Computed values

We ran DD-r²SCANH on gold(I) sulfide (Pn-3m) and found that its calculated bandgap energy is 3.25 eV.